Computed values

Compound  Space group  Case  Functional  Remark  Result  measured
hexagonal Na3P  P63/mmc  -  DFT (PBE)  -  unit-cell parameter a 4.962 Å; lattice constant c 8.834 Å  a = 4.99 Å (Na3As type)
CaAl2Ge2(11-20) surface  P-3m1  slab thickness = 8.4 Å  revPBE+D3(BJ)  -  conduction band minimum below the vacuum level 3.39 eV  -
HfRhGa  P-62m  -  DFT (PBE)  -  formation energy per atom -0.81 eV/atom  -
Cu3Ni(111) surface  Pm-3m  slab thickness = 4.1 Å  WC  -  density of states within about 0.2 eV of the Fermi energy 0.688 states/eV per atom  -
Sn2Ge2S3Te  Pm  two-dimensional crystal, 1 layer thick  HSE06@PBE  doubtful  conduction band minimum below the vacuum level 4.01 eV  -
rock-salt NbC  Fm-3m  (001) surface, 4.4 Å film  DFT-LDA  -  density of states within about 0.2 eV of the Fermi energy 0.368 states/eV per atom  -
PdAu  P4/nmm  -  RPBE  -  average Fermi velocity 3.920 10⁵ m/s  -
In4O3Te3  Cm  (010) surface, 6.3 Å film  DFT (r2SCAN)  -  calculated E_g^dir 0.968 eV  -